Calculated properties

compound & system & method & remark & standard deviation of the whole ESR pattern from In, Ga and H hyperfine splittings [mT] & standard deviation of the whole ESR pattern from In, Ga and H hyperfine splittings (without the nucleus that adds most) [mT] & participation ratio of the spin (as a share of a cell of about 170 atoms) \\
\hline
melt-quenched amorphous InGaZnO4 (quench rate 3 K/ps) & O vacancy (charge +1; the missing O was bonded to 1 In, 1 Ga and 2 Zn; nearest metals Ga at 1.8 Å, Zn at 2.1 Å, Zn at 2.5 Å, In at 2.6 Å and Ga at 3.5 Å) & LAK on r2SCAN geometries & not checked against measurements; a learned potential made the glass; it may ionize in a larger cell; this form is never the stable one in HSE06 & 57.5 & 14.7 & 0.055 \\